DFT results

Crystal & Symmetry & Theory & Mean Cu-site bond distance (CN = 4) [Å] \\
\hline
CuCdSn$_{4}$O$_{6}$ & Pm & r2SCAN meta-GGA & 1.974 \\
C$_{2}$CuN$_{2}$Se$_{2}$ & C2/m & r²SCAN+D3(BJ) & 2.453 \\